First-principles data

With r2SCAN+rVV10, we obtain for the reaction Ta-N + HBr → Ta-Br + H-N of one molecule with one Ta-N bond in amorphous Ta3N5 (at one 2.18 Å bond picked as typical, with the attacked Ta bonded to 6 N, and the leaving N to 3 Ta at angles of 92° and 95° to the bond, in the product) (remark: a learned potential made the glass; other bonds change too; the molecule falls apart with no barrier; the attacked bond doesn't fully break) a distance from the attacked Ta to the leaving N of 2.25 Å, a distance from the attacked Ta to the molecule's Br of 3.25 Å, a distance from the molecule's Br to the transferred H of 2.47 Å and a distance from the leaving N to the transferred H of 1.02 Å.